{"formula": "AsS2", "sg": "P21", "case": "N on S's site, site 2a at 0.32 0.51 0.98", "xc": "HSE", "(−1/0) level relative to the valence band maximum [eV]": 0.92, "(−1/0) level's depth below the conduction band minimum [eV]": 1.14}
{"formula": "CsCuS4", "sg": "P212121", "case": "As(S) center, Wyckoff position 4a (0.15, 0.36, 0.85)", "xc": "r²SCAN+rVV10 with HSE06 band edges", "(0/+1) level relative to the valence band maximum [eV]": 0.70, "(0/+1) level's depth below the conduction band minimum [eV]": 2.14, "(−1/0) level relative to the valence band maximum [eV]": 1.48, "(−1/0) level's depth below the conduction band minimum [eV]": 1.36}
{"formula": "wurtzite AlN", "sg": "P63mc", "case": "Hf on Al's site next to a vacancy of Al", "xc": "HSE", "(−2/−1) level relative to the valence band maximum [eV]": 2.43, "(−2/−1) level's depth below the conduction band minimum [eV]": 3.17}
{"formula": "WMoSe4", "sg": "Cmm2", "case": "F(Se) center, Wyckoff position 4e at (0, 0.12, 0.33)", "xc": "r²SCAN+rVV10 with HSE06 band edges", "(0/+1) level relative to the valence band maximum [eV]": 0.77, "(0/+1) level's depth below the conduction band minimum [eV]": 0.73, "(−1/0) level relative to the valence band maximum [eV]": 1.39, "(−1/0) level's depth below the conduction band minimum [eV]": 0.11}
{"formula": "anatase TiO2", "sg": "I41/amd", "case": "Bi(Ti) center", "xc": "HSE", "(−1/+1) level relative to the valence band maximum [eV]": 2.52, "(−1/+1) level's depth below the conduction band minimum [eV]": 1.15}
{"formula": "In3PO4", "sg": "P63", "case": "Mg(In) center", "xc": "r²SCAN with HSE06 band edges", "(0/+1) level relative to the valence band maximum [eV]": 0.68, "(0/+1) level's depth below the conduction band minimum [eV]": 0.50, "(−1/0) level relative to the valence band maximum [eV]": 0.82, "(−1/0) level's depth below the conduction band minimum [eV]": 0.37}
{"formula": "HfO2", "sg": "Pca21", "case": "(V(Hf)–V(O)) defect complex", "xc": "HSE", "remark": "the host may rearrange around v_Hf–v_O(0)", "(−2/0) level relative to the valence band maximum [eV]": 1.49, "(−2/0) level's depth below the conduction band minimum [eV]": 4.60}
{"formula": "CsTbZnSe3", "sg": "Cmcm", "case": "Tb(Zn) center", "xc": "HSE", "remark": "further charges may be stable; 4f levels left out", "(0/+1) level relative to the valence band maximum [eV]": 2.45, "(0/+1) level's depth below the conduction band minimum [eV]": 0.53}
{"formula": "ZnMo2O7", "sg": "P21", "case": "Mo on Zn's site", "xc": "r²SCAN with HSE06 band edges", "(+3/+4) level relative to the valence band maximum [eV]": 1.73, "(+3/+4) level's depth below the conduction band minimum [eV]": 3.12, "(+2/+3) level relative to the valence band maximum [eV]": 1.99, "(+2/+3) level's depth below the conduction band minimum [eV]": 2.86, "(+1/+2) level relative to the valence band maximum [eV]": 2.63, "(+1/+2) level's depth below the conduction band minimum [eV]": 2.22}
{"formula": "zincite (ZnO)", "case": "Li(Zn) center", "xc": "HSE", "remark": "a level of Li_Zn(0) may be missing; Li_Zn probably holds its hole too weakly here", "(−1/0) level relative to the valence band maximum [eV]": 0.13, "(−1/0) level's depth below the conduction band minimum [eV]": 2.40, "measured": "ZnO (P63mc): defect level above the valence band 800 meV (for Li, deep acceptor, Zn site), defect level above the valence band 0.85 eV (for Li, acceptor, deep state, EPR)"}
{"formula": "alpha-GaN", "case": "(Al(Ga)–N(i)) defect complex", "xc": "HSE", "(+2/+3) level relative to the valence band maximum [eV]": 0.12, "(+2/+3) level's depth below the conduction band minimum [eV]": 3.08, "(+1/+2) level relative to the valence band maximum [eV]": 0.33, "(+1/+2) level's depth below the conduction band minimum [eV]": 2.87, "(0/+1) level relative to the valence band maximum [eV]": 1.92, "(0/+1) level's depth below the conduction band minimum [eV]": 1.28}
{"formula": "Cd4TeSe3", "sg": "P-43m", "case": "V(Se) center", "xc": "r²SCAN+rVV10 with HSE06 band edges", "remark": "further charges may be stable", "(0/+2) level relative to the valence band maximum [eV]": 0.90, "(0/+2) level's depth below the conduction band minimum [eV]": 0.50}